Cd4Se2STe [Cmmm]; SevenNet-l3i5 (machine-learned potential); bulk elastic modulus: 59 GPa